Within DFT (PBEsol), NiRu6Mo3 in P3m1 is found to have a lattice constant a of 2.713 angstrom, a cell length c of 21.53 angstrom, a crystallographic density Dx of 11.53 g cm⁻³, an average nearest-neighbor distance of 2.616 angstrom, a shortest Ru–neighbor distance in the first coordination shell of 2.536 angstrom and a longest Ru bond length in the first coordination shell of 2.728 angstrom.
Within r2SCAN+rVV10, WHfCo2O8 in Amm2 (remark: not the ground state) is found to have an electron band mass of 3.10 m0.
1T-nickel ditelluride in P-3m1 was studied in PBE+D3(BJ), where its lattice constant a equals 3.840 angstrom, its cell length c equals 5.107 angstrom, its crystallographic density Dx equals 7.993 g cm⁻³, its average nearest-neighbor distance equals 2.576 angstrom, its shortest Te–neighbor distance in the first coordination shell equals 2.576 angstrom and its longest Te bond length in the first coordination shell equals 2.576 angstrom. Measurements on NiTe2 (P-3m1) find a = 3.869, c = 5.308 Å (melonite, cadmium iodide type) and a density of 7.74 g/cm³ (CdI2 type, powder, X-ray density).
Nb2ZrHfN4 in Pmmm (+2.25% (100) biaxial strain) was studied in DFT (PBE), where its atomic volume equals 11.6 Å3/atom.